{"formula": "Ca3Ag2Zn2Sb4", "sg": "P-3m1", "xc": "r2SCAN+rVV10", "shear elastic modulus [GPa]": 25.7, "Young's modulus E [GPa]": 66.4, "transverse contraction ratio": 0.29, "density [g/cm³]": 5.66, "bulk modulus B [GPa]": 49.5, "universal anisotropic index": 0.48}
{"formula": "TlNpTiCl6", "sg": "P-31c", "xc": "r2SCAN+U", "E_hull [meV atom⁻¹]": 50, "density [g/cm³]": 4.03}
{"formula": "Sc8CoZn2", "sg": "C2/m", "xc": "DFT (r2SCAN)", "partial DOS of Sc 3d states at EF per eV and Sc atom": 0.60, "partial DOS of Co 3d states at EF per eV and Co atom": 0.35, "partial DOS of Zn 3d states at EF per eV and Zn atom": 0.013}
{"formula": "Li2HfZrO2N2", "sg": "P4/mmm", "xc": "r2SCAN + spin-orbit coupling", "hole-band spin splitting [meV]": 0.00, "spin-splitting parameter α of the valence band [eV Å]": 0.00, "CB spin splitting [meV]": 0.00, "linear spin-splitting coefficient of the conduction band [eV Å]": 0.00}
{"formula": "Sr2GeTe4", "sg": "Ama2", "xc": "r2SCAN+rVV10", "average electron effective mass [m_0]": 0.31}
{"formula": "MgTaCo2", "sg": "Fm-3m", "xc": "DFT (r2SCAN)", "interband ε2 at 3 eV": 23, "interband ε2 at 5 eV": 8.6}
{"formula": "TlI3", "sg": "Pnma", "xc": "r2SCAN+rVV10", "elastic constant C44 [GPa]": 3.9, "elastic constant C55 [GPa]": 11.7, "elastic constant C66 [GPa]": 8.0}
{"formula": "CeZnSbO", "sg": "P4/nmm", "xc": "DFT (r2SCAN)", "Ce 5d electron count per atom (filled states)": 1.4, "occupied Ce 5d band center relative to the Fermi level [eV]": -4.84, "Ce 4f electron count per atom (filled states)": 1.2, "occupied Ce 4f band center relative to the Fermi level [eV]": -0.58, "Zn 3d electron count per atom (filled states)": 10, "occupied Zn 3d band center relative to the Fermi level [eV]": -8.11}